{"formula": "AlI3_ad on the NiAl(110) facet terminated by both Al and Ni and already bearing Cl adatoms at an areal density of 7.5 nm⁻²", "case": "in-plane cell area 0.94 nm²", "xc": "r²SCAN+rVV10//rev-vdW-DF2", "remark": "the same calculation in rev-vdW-DF2 missed its lab check on clean surfaces; it may split as it lands; it binds differently on the clean surface", "change in adsorption energy from the clean surface (positive if weaker) [eV]": 0.86}
{"formula": "TiCpCl3 adsorbed on Si-terminated C54-TiSi2(111) precovered with 3.3 (Cp) per nm²", "case": "in-plane cell area 1.82 nm²", "xc": "r²SCAN+rVV10//rev-vdW-DF2", "remark": "the same calculation in rev-vdW-DF2 missed its lab check on clean surfaces; the clean surface's cell may differ in width", "change in adsorption energy from the clean surface (positive if weaker) [eV]": -0.07}